non-crystalline GeSe, reaction Ge-Se + H2 → Ge-H + H-Se of one molecule with one Ge-Se bond, one selected typical bond of 2.38 Å, first shell of 2 Se and 2 Ge around the attacked Ge and 2 Ge around the departing Se, whose bond angle is 105°
functional: rev-vdW-DF2 on r2SCAN+rVV10 geometries
remark: the same calculation in r2SCAN+rVV10 missed its lab check on reaction energies; a learned potential made the glass
net reaction energy E_rxn (reference: molecule in vacuum and empty glass matrix, negative values favorable): 1.23 eV

P on Se's site beside P on Se's site in the same plane in free-standing monolayer 2H-WSe2
functional: r2SCAN+rVV10
remark: such values missed their lab check
charge-state transition level (0/1-) referenced to the VBM: 0.47 eV
charge-state transition level (0/1-) under the CBM: 1.23 eV
vacuum-aligned ε(0/-1): -4.87 eV
charge-state transition level (1-/2-) referenced to the VBM: 1.42 eV
charge-state transition level (1-/2-) under the CBM: 0.28 eV
vacuum-aligned ε(-1/-2): -3.92 eV

polar orthorhombic ZrO2 (space group Pca2₁), 0% biaxially strained (101) film, homogeneous polarization reversal along the T-phase path
functional: r2SCAN+rVV10
remark: this method missed its lab check; real films switch at far lower fields
forward-switching intrinsic Ec, from the steepest gradient of the energy–polarization path: 11.3 MV/cm
backward intrinsic coercive field (maximum-slope estimate from the switching path): 11.2 MV/cm

atomic Si (one atom) on free-standing graphene with a single-ring hexavacancy lined by 6 O atoms in place of its rim carbons, at the penetration transition state
functional: HSE06-D3(BJ) on r2SCAN+rVV10 geometries
remark: bonds of the sheet break open
net spin moment: 2 Bohr magnetons

a rearranged form of amorphous Al2O3 with OH, after adsorbing 0.9 HCl per nm², 1.11 nm² cell
functional: r2SCAN+rVV10
remark: a rebuilt layer, which a real surface needn't reach; from a provisional projection; one patch of a glass that a learned potential made
average Cl–Al ICOHP of added Cl bonded to 1 Al: -7.38 eV
ICOBI-derived mean bond order of Cl–Al bonds formed by added Cl having 1 Al in the first coordination shell: 0.86

substitutional Hf on the Si site near the interface of orthorhombic Hf0.5Zr0.5O2(100) on amorphous SiO2, z = 6.0 Å into a-SiO2 (z = 0 at interface 2), bonding neighbors: 4 O
functional: TASK
remark: one site in one model; shallow levels aren't counted
stable charge across the gap of orthorhombic Hf0.5Zr0.5O2: 0.00 e

amorphous In-Zn oxide (In:Zn = 2:1), O atom (bonded to 3 In and 1 Zn; 3.89 Å from the defect) at interstitial H (charge -1; as H on metal; nearest metals In at 1.8 Å, In at 1.9 Å, Zn at 2.9 Å, In at 3.0 Å and In at 3.2 Å)
functional: r2SCAN
remark: such values missed their lab check; a learned potential made the glass; usually not the lowest form at this charge
¹⁷O C_Q: 3.40 MHz
EFG asymmetry parameter η: 0.30

amorphous InGaO_x (In/Ga = 1/5), O atom (bonded to 3 Ga; to 1 In and 3 Ga without the defect; 3.65 Å from the defect) at an O vacancy (charge +2; the missing O was bonded to 3 Ga; nearest metals Ga at 1.4 Å, Ga at 2.2 Å, Ga at 2.4 Å, Ga at 3.4 Å and Ga at 3.5 Å)
functional: r2SCAN
remark: not checked against measurements; a learned potential made the glass; the structure isn't a minimum in HSE06; includes a lasting rearrangement of the glass; without the cell's charged background, about 0.2 eV higher per unit of positive charge; with the core hole its sign may differ
initial-state contribution to the O 1s binding energy shift from the average over O atoms in the defect-free film: -0.32 eV
initial-state O 1s core-level binding energy shift relative to the same atom in the defect-free structure: -0.44 eV

amorphous In-Zn oxide (In:Zn = 1:3), Zn atom (bonded to 4 O at 1.94 to 2.07 Å) (the higher in coupling of 2 such), defect-free, quenched sample 5
functional: HSE06 on r2SCAN geometries
remark: such values missed their lab check; a learned potential made the glass
⁶⁷Zn C_Q: 29.1 MHz

regular aluminum-oxygen bond near the interface of amorphous Al2O3 on amorphous Si3N4, 1.1 Å into the amorphous Al2O3 from interface 1, total charge 0, reaction: Al-O + H2 → Al-H + H-O
functional: r2SCAN
remark: one path at one site in one model; not checked against measurements
Ea,fwd: 1.54 eV
activation energy for the reverse reaction, Ea,r: 0.47 eV
reaction energy (negative = exothermic): 1.08 eV

amorphous GaZnO_x (Ga/Zn = 1/5), Ga atom (bonded to 4 O; 3.93 Å from the defect) at an O vacancy holding one H (charge -1; as H on metal; the missing O was bonded to 4 Zn; nearest metals Zn at 1.9 Å, Zn at 2.0 Å, Zn at 2.1 Å, Zn at 2.2 Å and Zn at 3.4 Å)
functional: r2SCAN
remark: not checked against measurements; a learned potential made the glass; it may ionize in a larger cell; metals trap two of the electrons, and in HSE06 such forms are almost never as stable as charge +1; without the cell's charged background, about 0.2 eV higher per unit of positive charge; with the core hole its sign may differ
initial-state contribution to the Ga 1s binding energy shift from the average over Ga atoms in the defect-free film: -0.08 eV
initial-state Ga 1s core-level binding energy shift relative to the same atom in the defect-free structure: 0.03 eV

Si4O5N2/Si(001), Si dangling bond (backed by three Si, a model of the Pb1 centre) near the interface, 1.0 Å into the Si from interface 2, total charge 0, reaction: Si-F → bare Si + F in a nearby bond
functional: HSE06
remark: one path at one site in one model; the bonds that change differ from those named; may include a change elsewhere in the stack; not checked against measurements
Ea,fwd: 2.43 eV